DFT results

* thorutite (thorium titanate), at 300 K: r2SCAN frequency below which heat is carried (50%) 46 cm-1, frequency below which heat is carried (90%) 341 cm-1
* CrTaNbO₆ [P4₂nm]: PBEsol+U electronic permittivity 6.80, ionic permittivity 20.3, refractive index 2.61, birefringence 0.181, reflectance below the gap 0.199, electronic polarisability 15.8 Å³ per formula unit
* B₄TeO₈ [C2/c]: r2SCAN highest polar longitudinal frequency 1342 cm-1
* MgGe2O5 [P-1], at 300 K: r2SCAN cubic forces at classical thermal displacements percent of harmonic 13, four phonon percent of heat carrying phonons scattering 6, tunnelling percent of conductivity 6